formula & symmetry & case & functional & remark & result \\
\hline
VCrO$_{2}$ & #166 & on the lattice of VMoO2 & SOGGA & - & net spin moment 0.72 μB/atom \\
Mn2FePd6 & Fmmm & +3% shear strain between [100] and [010] & DFT (PBEsol) & not the ground state & mean distance to the closest neighbouring atom 2.588 Å; shortest Mn nearest-neighbour distance 2.590 Å; longest Mn–neighbour distance in the first coordination sphere 2.805 Å \\